Computed values

| Formula | Space group | Case | Functional | Remark | Absorption onset (α = 1 μm⁻¹) [eV] |
|---|---|---|---|---|---|
| Mg2Si2As3P | C2 | gap: HSE06, wavelength: 589, thickness: 500 | r2SCAN with independent particles and HSE06's gap, where absorption reaches 1 per μm | 0.83 eV above the gap | 2.66 |
| BaCu$_2$O$_2$ | I4$_1$/amd, No. 141 | gap: HSE06, wavelength: 589, thickness: 500 | r2SCAN with independent particles and HSE06's gap, where absorption reaches 1 per μm | - | 2.76 |
| Rb2MgSnTe4 | I-42m | gap: HSE06, wavelength: 589, thickness: 500 | r2SCAN with independent particles and HSE06's gap, where absorption reaches 1 per μm | by direct transitions alone, 0.66 eV above the indirect gap | 2.47 |
| betaII-Li$_2$CoSiO$_4$ | - | gap: HSE06, wavelength: 589, thickness: 500 | r2SCAN+U with independent particles and HSE06's gap, where absorption reaches 1 per μm | - | 5.11 |
| Co$_{15}$Sn(CO$_3$)$_{16}$ | R$\bar{3}$, No. 148 | gap: HSE06, wavelength: 589, thickness: 500 | r2SCAN+U with independent particles and HSE06's gap, where absorption reaches 1 per μm | by direct transitions alone, 0.13 eV above the indirect gap | 3.39 |
| Al$_4$Ge$_2$O$_8$(OH)F$_3$ | Pc, No. 7 | gap: HSE06, wavelength: 589, thickness: 500 | r2SCAN with independent particles and HSE06's gap, where absorption reaches 1 per μm | 0.32 eV above the gap | 6.61 |
| BaC$_2$O$_2$N$_2$ | R$\bar{3}$c, No. 167 | gap: HSE06, wavelength: 589, thickness: 500 | r2SCAN+rVV10 with independent particles and HSE06's gap, where absorption reaches 1 per μm | by direct transitions alone, 0.04 eV above the indirect gap | 6.05 |
| zircon-type ScVO4 | I41/amd | gap: G0W0, wavelength: 589, thickness: 500 | r2SCAN with independent particles and G0W0's gap, where absorption reaches 1 per μm | 0.49 eV above the gap | 5.17 |
| LiSrSb | Pnma, No. 62 | gap: HSE06, wavelength: 589, thickness: 500 | r2SCAN with independent particles and HSE06's gap, where absorption reaches 1 per μm | 0.58 eV above the gap | 1.79 |
| Sr$_3$Al$_2$O$_6$ | I4/mmm, No. 139 | gap: HSE06, wavelength: 589, thickness: 500 | r2SCAN with independent particles and HSE06's gap, where absorption reaches 1 per μm | by direct transitions alone, 0.98 eV above the indirect gap | 4.63 |
| stannite Cu$_2$MgSnS$_4$ | - | gap: HSE06, wavelength: 589, thickness: 500 | r2SCAN with independent particles and HSE06's gap, where absorption reaches 1 per μm | - | 1.61 |
| BaHfN2 | P4/nmm | gap: HSE06, wavelength: 589, thickness: 500 | r2SCAN+rVV10 with independent particles and HSE06's gap, where absorption reaches 1 per μm | by direct transitions alone, 0.05 eV above the indirect gap | 2.29 |
| SrCu$_2$GeS$_4$ | P3$_2$21, No. 154 | gap: HSE06, wavelength: 589, thickness: 500 | r2SCAN with independent particles and HSE06's gap, where absorption reaches 1 per μm | by direct transitions alone, 0.07 eV above the indirect gap | 2.56 |
| olivine-type CaMnGeO$_4$ | - | gap: HSE06, wavelength: 589, thickness: 500 | r2SCAN+U with independent particles and HSE06's gap, where absorption reaches 1 per μm | 0.82 eV above the gap | 4.27 |
| Si$_6$O$_{11}$(C$_4$H$_{10}$N$_2$)(OH)$_2$ | C2/c, No. 15 | gap: HSE06, wavelength: 589, thickness: 500 | r2SCAN with independent particles and HSE06's gap, where absorption reaches 1 per μm | by direct transitions alone, 1.27 eV above the indirect gap | 6.62 |
| PtGeS | Pca2$_1$, No. 29 | gap: HSE06, wavelength: 589, thickness: 500 | r2SCAN with independent particles and HSE06's gap, where absorption reaches 1 per μm | by direct transitions alone, 0.59 eV above the indirect gap | 1.96 |
| Cs$_2$Ag$_2$ZrTe$_4$ | C222, No. 21 | gap: HSE06, wavelength: 589, thickness: 500 | r2SCAN with independent particles and HSE06's gap, where absorption reaches 1 per μm | by direct transitions alone, 0.63 eV above the indirect gap | 2.48 |
| ordered CdGeAs$_{0.5}$P$_{1.5}$ | C2, No. 5 | gap: HSE06, wavelength: 589, thickness: 500 | r2SCAN with independent particles and HSE06's gap, where absorption reaches 1 per μm | - | 1.57 |
| Ni$_2$GeO$_4$ | Fd$\bar{3}$m, No. 227 | gap: HSE06, wavelength: 589, thickness: 500 | r2SCAN with independent particles and HSE06's gap, where absorption reaches 1 per μm | 0.36 eV above the gap | 4.24 |
| MgAl2O4 spinel | Fd-3m | gap: HSE06, wavelength: 589, thickness: 500 | r2SCAN with independent particles and HSE06's gap, where absorption reaches 1 per μm | - | 7.22 |
| CrMo$_7$Br$_{16}$Cl$_8$ | Cm, No. 8 | gap: HSE06, wavelength: 589, thickness: 500 | r2SCAN+U+rVV10 with independent particles and HSE06's gap, where absorption reaches 1 per μm | by direct transitions alone, 0.18 eV above the indirect gap | 2.52 |
| K$_2$SnP$_2$ | Ibam, No. 72 | gap: HSE06, wavelength: 589, thickness: 500 | r2SCAN+rVV10 with independent particles and HSE06's gap, where absorption reaches 1 per μm | by direct transitions alone, 0.33 eV above the indirect gap | 2.49 |
| Mg3NF3 | Pm-3m | gap: HSE06, wavelength: 589, thickness: 500 | r2SCAN with independent particles and HSE06's gap, where absorption reaches 1 per μm | - | 5.34 |
| MnGa$_2$Se$_4$ | I$\bar{4}$, No. 82 | gap: G0W0, wavelength: 589, thickness: 500 | r2SCAN with independent particles and G0W0's gap, where absorption reaches 1 per μm | - | 3.11 |